DFT results

O-site N near the a-HfO<sub>2</sub>/a-InGaZn<sub>4</sub>O<sub>7</sub> interface, 0.5 Å from interface 1 on the amorphous InGaZn<sub>4</sub>O<sub>7</sub> side | HISS (remark: one site in one model; the defect moves or rebonds away from this site; its depth differs with its charge; the same calculation in HSE06 missed its lab check) | transition level above valence band of amorphous InGaZn4O7 (+5/+3): 1.99 eV